DFT results

Pd3Sn [I4/mmm] was studied in r2SCAN meta-GGA, where its lattice parameter a equals 4.098 Å and its c-axis length equals 7.623 Å. A neutral polonium-on-bromine antisite defect (Po_Br) in BrPoSc [Pmmn] (supercell size: 24 atoms) was studied in SG4, where its theoretical energy gap between occupied and unoccupied states equals 0.000 eV. Within r2SCAN meta-GGA, a neutral Au vacancy (14-fold site) in Ca4Au3Sb [I4/mmm] (32-atom cell, from the pure elements) is found to have a formation energy of 1.0 eV. In6Al5GeP10Sb2 [P3m1] (middle pair) was studied in r2SCAN meta-GGA, where its lattice parameter a equals 8.210 Å, its c-axis length equals 20.20 Å and its shortest Ge···Ge pair distance d_min equals 5.632 Å. A neutral gallium-on-aluminum antisite defect (Ga_Al) (next to 4 Ag, 7 Al and 1 Ga) in Ag2Al6Ga [C2/m] (supercell size: 27 atoms) was studied in DFT-LDA, where its electronic DOS in a window of about ±0.4 eV centered on the Fermi energy equals 0.403 states/eV per atom. The (010) surface of Au3InSbBi [P21/m] (8.2 Å film) was studied in GAM, where its electronic DOS in a window of about ±0.2 eV centered on the Fermi energy equals 0.356 states/eV per atom. Within HISS, Sr3CaS4 [P4/mmm] is found to have a theoretical band-gap energy of 3.9 eV. Within HSE06 hybrid DFT, the neutral indium vacancy (V_In) (site 1 of 2) in BiI6In2Na [R3] (supercell size: 30 atoms) is found to have a theoretical largest spacing between adjacent energy levels near the Fermi level of 1.215 eV, a theoretical energy gap between occupied and unoccupied states of 0.897 eV, a net μ_spin per cell of 1 μ_B and a maximum site-projected spin moment of 0.348 μ_B. Within MACE-MPA-0 (machine-learned potential), NiPS [Pca2_1] is found to have a lowest q = 0 optical phonon frequency ν_opt (minus sign if imaginary) of 145.0 1/cm. Ca6PSb5 [P31m] was studied in r2SCAN meta-GGA, where its reflectance R at λ = 589 nm equals 25.31 %, its refractive index at 589 nm equals 2.799, its Im(ñ) at 589 nm equals 0.748, its refractive index at 193 nm equals 1.540 and its Im(ñ) at 193 nm equals 1.895. Fe2SnZr [Fm-3m] was studied in HSE06 hybrid DFT, where its lattice parameter a equals 6.173 Å, its ρ equals 9.082 g cm⁻³, its ⟨d_NN⟩ equals 2.673 Å and its avg. distance from Zr to its 8 NNs equals 2.673 Å. Zinc substituting for indium (Zn_In) (next to 2 S and 2 Se) in AgIn5S4Se4 [P-42m] (1 of 10 replaced) was studied in r²SCAN+D3(BJ)-ATM (remark: doubtful: the moment doesn't fit the electron count, so bands are partly filled on this k-mesh), where its theoretical largest spacing between adjacent energy levels near the Fermi level equals 0.647 eV and its theoretical energy gap between occupied and unoccupied states equals 0.000 eV. Gallium substituting for scandium (Ga_Sc) in ClSSc [Pmmn] (1 of 8 replaced) was studied in vdW-DF-cx, where its theoretical largest spacing between adjacent energy levels near the Fermi level equals 1.570 eV and its theoretical energy gap between occupied and unoccupied states equals 1.570 eV. The (11-20) surface of TaNbCN [P3m1] (6.0 Å film) was studied in r2SCAN meta-GGA, where its work function φ equals 4.3 eV. Yttrium substituting for calcium (Y_Ca) in perovskite rubidium calcium hydride (1 of 8 replaced) was studied in BLYP (remark: doubtful), where its net μ_spin per cell equals 0.336 μ_B and its maximum site-projected spin moment equals 0.106 μ_B. a Co2Ge2La2N(010) slab [C2/m] (film thickness 5.9 Å) was studied in GGA-PBEsol, where its theoretical band-gap energy equals 0.0 eV. Ba6PtNi [P-31c] was studied in r²SCAN+rVV10, where its electronic DOS in a window of about ±0.4 eV centered on the Fermi energy equals 0.832 states/eV per atom. V substituting for Si in Li2CdSiS4 [I-4] (1 in 4) was studied in GGA-PBEsol, where its ΔE_sub equals 0.7 eV. Within MS-PBEl, the (110) surface of MgPtAgGa [F-43m] (11.1 Å film) is found to have a theoretical band-gap energy of 0.0 eV. Antimony substituting for titanium (Sb_Ti) (site 3 of 3) in Al2C3Ti5 MAX phase (1 of 20 replaced) was studied in r2SCAN meta-GGA, where its lattice parameter a equals 3.070 Å, its c-axis length equals 48.66 Å, its average nearest-neighbor distance at the 3-coordinate dopant site equals 2.299 Å and its relative change in volume per atom equals 0.738 %. Niobium substituting for vanadium (Nb_V) (next to 1 S and 5 Se) in Mo2S5Se3V2 [Pm] (1 of 4 replaced) was studied in rVV10, where its electronic DOS in a window of about ±0.4 eV centered on the Fermi energy equals 0.583 states/eV per atom. Within OFR2, Br6CaMgNa2 [R3] is found to have a hole effective mass m_h* harmonically averaged over directions of 1.079 m₀. Within GGA-PBEsol, CaO4Y2 [Fd-3m] is found to have a cell volume per atom of 15 Å³/atom. Within HISS, a NNi8(111) slab [Fm-3m] (film thickness 4.1 Å) is found to have a theoretical band-gap energy of 0.0 eV. Within rVV10, a two-dimensional (2D) nanosheet of MoSe3TaTe [Cm] (2-layer-thick film) is found to have a theoretical band-gap energy of 0.0 eV. Within SevenNet-l3i5 (machine-learned potential), Ag4CsF12K3 [P422] is found to have a cell volume per atom of 17 Å³/atom. The (110) surface of Au4CuGa2 [Pbam] (10.9 Å film) was studied in HSE06 hybrid DFT, where its theoretical band-gap energy equals 0.0 eV. A two-dimensional (2D) nanosheet of S4Se2Sn3 [P-1] (2-layer-thick film) was studied in DFT-LDA, where its electron affinity (EA) equals 5.5 eV. AsCu3S4 [P-43m] was studied in GGA-PBEsol, where its electronic DOS in a window of about ±0.4 eV centered on the Fermi energy equals 0.380 states/eV per atom. A neutral Te vacancy (site 4 of 6) in Mg2Cd5HgTe8 [Cm] (32-atom cell) was studied in GGA-PBEsol, where its theoretical largest spacing between adjacent energy levels near the Fermi level equals 0.676 eV and its theoretical energy gap between occupied and unoccupied states equals 0.676 eV. Within r²SCAN+SOC, a Ge2MgSrZn2(11-20) slab [P-3m1] (film thickness 8.6 Å) (remark: doubtful: the gap is so narrow that the bands may be crossed or inverted) is found to have a theoretical smallest direct gap of 0.313 eV. Within HSE06 hybrid DFT, the (001) surface plane of osmium disilicide (OsSi2) [Cmce] (film thickness 10.3 Å) (remark: doubtful: it includes the strain energy of another functional's geometry) is found to have a surface energy σ of 2.4 J/m2.